Simulation summary

[r²SCAN] HfZrO4 in I4_1/a, Cu_Zr, 1 out of 4: substitution energy = 12.0 eV
[PBEsol] LaRuSi in P4/nmm, Cu substituting for Ru, 1 in 8: substitution energy = 1.0 eV
[r²SCAN] Ti6CN5 in P2/m, Cr substituting for Ti (site 2 of 4), 1 in 12 (remark: doubtful: it includes the strain energy of another functional's geometry): substitution energy = 2.5 eV
[PBE] Sr4As2O in I4/mmm, La_Sr (10-fold site), 1 out of 20 (remark: doubtful: it includes the strain energy of another functional's geometry): substitution energy = 0.4 eV
[PBE] Ge5Si3 in P3m1, Al substituting for Ge (site 5 of 5), 1 in 20: substitution energy = 0.4 eV
[PBE] rock-salt CdO, F_O, 1 out of 16: substitution energy = -1.4 eV
[r²SCAN] CaCo2O4 in Cmcm, H_O (next to 4 Co), 1 out of 24 (remark: doubtful: it includes the strain energy of another functional's geometry): substitution energy = 3.5 eV
[PBE+D3(BJ)] WMo3S5Se3 in Pm, Cl_Se (next to 3 Mo), 1 out of 6: substitution energy = 0.8 eV